Calculated properties

BEEF-vdW run on barium titanium rhodium phosphide (BaTiRhP2) in I-4m2, #119, (100) slab, 3.9 Å film finished: density of states within about 0.2 eV of the Fermi energy = 0.750 states/eV per atom
PBEsol run on GeOSc in P4/nmm, #129, (100) slab, 7.4 Å film finished: density of states within about 0.2 eV of the Fermi energy = 0.451 states/eV per atom